compound & case & theory & remark & ¹⁷⁷Hf Fermi contact hyperfine interaction [MHz] & ¹⁷⁷Hf dipolar HFC A$_{dip}$ (A∥ = A$_{iso}$ + 2A_dip) [MHz] \\
\hline
monoclinic HfO$_{2}$ & pair made of an Y-on-Hf substitution and a Li interstitial defect, charge -1, spin 1/2, about C1 symmetry, nucleus: Hf with 7 O at 2.04 to 2.26 Å, 3.64 Å from the atom with the most spin & r2SCAN on HSE06 geometries & hardly checked against measurements for such a metal; this charge is never the stable one; the orbital term is left out, and may be large; the isotropic part lacks core polarization & 11.1 & -0.38 \\